First-principles data

kagome Sn₂Fe₃
functional: r2SCAN
bulk modulus: 81 GPa

rhombohedral TiBeO₃ (R3̄)
functional: r2SCANh
static dielectric constant: 19.3

Sc2Nb2AlC3 (P63/mmc), spin-orbit: if heavy
functional: phonons alone in r2SCAN, at 300 K
phonon-limited resistivity at 300 K in r2SCAN, with any correction for spin-orbit coupling: 47.12 μΩ cm
mean free path of electrons at 300 K in r2SCAN, with any correction for spin-orbit coupling: 5.4 nm

orthorhombic TaCa₂N₃ (Cmc2₁)
functional: r2SCAN
volume: 16.2 Å³ per atom

monoclinic Mn₂Nd₂O₇ (P2₁)
functional: r2SCAN+U
formation energy: -2.78 eV per atom

rhombohedral BiSr₄O₃ (R3̄m)
functional: r2SCAN+rVV10
volume: 20.9 Å³ per atom

DyZrB4 (P6/mmm)
functional: r2SCAN
phonon-limited resistivity at 300 K along the best direction: 8.34 μΩ cm
ratio of the highest to the lowest resistivity by direction: 1.38
phonon-limited resistivity at 77 K by Ziman's formula in r2SCAN: 0.69 μΩ cm
rise of the phonon-limited resistivity with temperature at 300 K in r2SCAN: 0.493 % per K
Drude lifetime of the electrons at 300 K in r2SCAN: 18.4 fs
plasma energy in r2SCAN: 5.38 eV

hexagonal NbTi₂C₂N(101̄2) slab (P6₃/mmc)
functional: PBEsol
surface energy: 2.82 J/m²

tetragonal Fe₂Pr₂O₃Te₂(103) slab (I4/mmm)
functional: r2SCAN
surface energy: 0.74 J/m²

trigonal PtMn₂O₆ (P3̄1m)
functional: r2SCAN+U
largest atomic moment: 2.50 μB
magnetisation: 0.00 T
lead of parallel spins over the best other order: -19 meV per magnetic atom

monoclinic Ge₂WO₆ (Cc)
functional: r2SCANh
net magnetic moment: 0.00 μB per atom

Ti7Si4N13 (R-3m)
functional: r2SCAN
shear modulus: 95 GPa
Young's modulus: 225 GPa

trigonal Sr₂K₇Te₃ (P3̄m1)
functional: r2SCAN+rVV10
density: 2.01 g/cm³
energy above competing phases: 95 meV/atom
cohesive energy: 2.37 eV/atom

monoclinic Sc₃TlTe₅ (C2/m), temperature: 300
functional: r2SCAN
share of the heat-carrying phonons' scattering that is by four-phonon collisions at 300 K by the Boltzmann equation in r2SCAN: 18.6 %
free path beyond which half of the heat is carried at 300 K by the Boltzmann equation in r2SCAN: 2.0 nm

rhombohedral ordered Ga₀.₅Al₀.₅F₃ (R3̄), temperature: 300
functional: Boltzmann equation in the hybrid HSE06
mean lattice thermal conductivity in HSE06 at 300 K: 8.7 W/(m K)
lattice thermal conductivity in its worst direction at 300 K by the Boltzmann equation in HSE06: 7.90 W/(m K)
ratio of the best direction's lattice thermal conductivity to the worst's at 300 K by the Boltzmann equation in HSE06: 1.31
mean width of the phonons, as a share of their frequency, at 300 K by the Boltzmann equation in HSE06: 1.83 %
share of the lattice thermal conductivity that is tunnelling between modes at 300 K by the Boltzmann equation in HSE06: 4.91 %

LiBiO3 (R-3)
functional: r2SCAN
volume: 12.5 Å³ per atom

monoclinic Tm₃Ca₂As₃TeS (Cm), temperature: 300
functional: r2SCAN
lattice thermal conductivity along c at 300 K by the Boltzmann equation in r2SCAN: 3.89 W/(m K)

triclinic Al₄GeSe₃S(010) slab (P1)
functional: r2SCAN+rVV10
surface energy: 0.64 J/m²

Sb2O2ClF (Pc)
functional: r2SCAN+rVV10
bulk modulus: 26 GPa

monoclinic VNbYCaO₆ (Pc), gap: own, wavelength: 589, thickness: 30
functional: r2SCAN+U
calculated height of the onset of absorption above the band gap: 0.03 eV
calculated Kane energy of the transition across the least direct gap: 0.14 eV
refractive index at 589 nm: 0.62
birefringence at 589 nm: 0.616

orthorhombic HfSi₂(001) slab (Fddd)
functional: r2SCAN
work function: 3.44 eV
expt.: HfSi2 (Cmcm): work function = 4.51 eV (298 K)

tetragonal Ga₂Cd₂Ac (I4/mmm)
functional: r2SCAN
bulk modulus: 66 GPa

trigonal Sn₂GeTe₃ (P3m1)
functional: r2SCAN
shear modulus: 20 GPa
Young's modulus: 49 GPa

monoclinic Ga₃ScO₅ (C2/m)
functional: HSE06
formation energy: -2.30 eV per atom